Calculated properties

1. In4Se3S [R3m], at 2 GPa: HSE06+D3(BJ) (remark: without LO-TO splitting) highest optical phonon frequency at Γ 288 cm-1
2. Ti$_2$Ag [I4/mmm, tetragonal], under uniaxial strain of -1% in the [001] direction: r2SCAN lowest zone-center optical phonon frequency (negative if imaginary) 132.2 cm-1
3. Li$_4$Sr$_3$SnGeN$_6$ [Cm, monoclinic]: r2SCAN atomic volume 14 Å³ per atom
4. AlNiP [P4/nmm, tetragonal]: OFR2 heat of formation -0.4 eV per atom
5. CaRuPdIn [F$\bar{4}$3m, cubic]: PBEsol B$_0$ 115 GPa
6. WRu2Ga [P4/mmm]: PET-OMat-S (machine-learned potential) atomic volume 14 Å³ per atom
7. Ni$_2$GeO$_6$ [C2/m, monoclinic]: rVV10 lowest zone-center optical phonon frequency (negative if imaginary) 138.0 cm-1
8. CaHgZn2Te4 [I-4]: rev-vdW-DF2 atomic volume 35 Å³ per atom
9. SrLaPSe [R3m, rhombohedral], (0001)-plane biaxial strain: -0.8%: revM06 calculated energy band gap 2.9 eV
10. RbBa$_2$TlI$_6$ [R3, rhombohedral]: PBEsol (remark: doubtful) conduction-band effective mass 1.24 m₀
11. SrMg5Bi4 [P-3m1]: r2SCAN atomic volume 30 Å³ per atom
12. ScAl3B8 [P6/mmm]: r2SCAN electronic DOS in a window of about ±0.4 eV centered on the Fermi energy 0.156 states/eV per atom, highest Gamma-point phonon wavenumber of the calculated cell 985.6 cm-1, energy relative to the composition-weighted average of ScB$_2$ and AlB$_2$ in their P6/mmm forms 9.526 meV/atom
13. Pd$_9$MgZn$_2$ [P$\bar{3}$m1, trigonal]: AM05 electronic DOS in a window of about ±0.4 eV centered on the Fermi energy 0.862 states/eV per atom, energy relative to the composition-weighted average of Pd$_3$Zn and Pd$_3$Mg in their Pm$\bar{3}$m forms 2.237 meV/atom
14. Li2Nb2Se3S [P3m1], +3% uniaxial strain along [11-20]: HSE06 (remark: without LO-TO splitting) highest optical phonon frequency at Γ 419 cm-1
15. BeCd$_4$Se$_5$ [R3m, rhombohedral]: PET-MAD-S 1.6 (machine-learned potential) atomic volume 26 Å³ per atom
16. CoPdSn$_2$ [P$\bar{3}$m1, trigonal]: HSE03+SOC calculated energy band gap 0.0 eV
17. GeF$_4$ [I$\bar{4}$3m, cubic]: LDA calculated smallest direct gap 4.916 eV
18. ordered PbCdS$_{1.5}$Te$_{0.5}$ [Pm, monoclinic]: optB88-vdW atomic volume 30 Å³ per atom
19. AlBAs2 [P-4m2], -1.5% biaxial strain in the (001) plane: HSE06 calculated smallest direct gap 1.226 eV, E(ε) − E(0) 4.912 meV/atom, mean in-plane normal stress in the tension-positive convention -2.989 GPa
20. MgNbIrZn [F-43m]: SevenNet-0 (machine-learned potential) longitudinal wave speed c$_L$ in a polycrystal 4.257 km/s, shear sound speed (polycrystalline) 1.425 km/s, Debye temperature from elastic wave velocities 190.8 K
21. L12 CrNi$_3$: HSE06 electronic DOS in a window of about ±0.4 eV centered on the Fermi energy 0.623 states/eV per atom, DOS spin polarization near E$_F$ 15.79 %, largest on-site spin moment 3.198 Bohr magnetons
22. Cu$_2$SiS$_2$Te [Imm2, orthorhombic], under 8 GPa: r2SCAN cell length a 3.782 Å, b lattice parameter 10.92 Å, lattice parameter c 5.360 Å, mass per unit volume 5.203 g/cm3, average nearest-neighbor distance 2.205 Å, distance from sulfur to the closest atom in its first coordination shell 2.094 Å
23. HfAuCu$_4$ [F$\bar{4}$3m, cubic], +2% (001) biaxial strain, out-of-plane dimension fixed: PBEsol (remark: without LO-TO splitting) highest optical phonon frequency at Γ 320 cm-1
24. LiMgTlF4 [I4mm]: optB88-vdW conduction-band effective mass 0.59 m₀
25. B$_2$PAs [Pmc2$_1$, orthorhombic], (001)-plane biaxial strain: +1.2%: PET-OMat-S (machine-learned potential) atomic volume 13 Å³ per atom
26. GaAl$_2$PN$_2$ [P3m1, trigonal]: PBEsol heat of formation -0.7 eV per atom
27. CsH2N [Cm], -1% biaxial strain in the (100) plane: vdW-DF2 atomic volume 20 Å³ per atom
28. V$_2$TaSn [Cmcm, orthorhombic], (001)-plane biaxial strain: -0.75%: rev-vdW-DF2 electronic DOS in a window of about ±0.2 eV centered on the Fermi energy 0.879 states/eV per atom
29. ordered CdS$_{0.2}$Se$_{0.4}$Te$_{0.4}$ [R3m, rhombohedral]: PET-OMAD-S+D3(BJ) (machine-learned potential) lowest zone-center optical phonon frequency (negative if imaginary) 17.41 cm-1, isotropic average of the lattice thermal conductivity tensor at 300 K 2.378 W/m·K, in-plane (⊥ c) lattice thermal conductivity at 300 K 2.565 W/m·K, c-axis component of the lattice thermal conductivity tensor at 300 K 2.004 W/m·K, isotopically pure lattice thermal conductivity κ$_{pure}$ at 300 K, averaged over x, y and z 2.402 W/m·K
30. Ti$_5$Ru$_3$ [P4/mmm, tetragonal]: HSE06 lowest zone-center optical phonon frequency (negative if imaginary) 89.47 cm-1
31. Ta$_3$Au [P4/mmm, tetragonal]: PBEsol calculated energy band gap 0.0 eV; vs measured: Ta3Au (A15, Pm-3n): band gap = 0 eV (a metal, no gap)
32. MgHg$_2$Zn$_3$S$_6$ [P3m1, trigonal]: MACE-MPA-0+D3(BJ) (machine-learned potential) heat of formation -0.7 eV per atom